- NaBiSn2O6 (sodium bismuth tin oxide) [P4mm]: r2SCAN calculated energy band gap 2.05 eV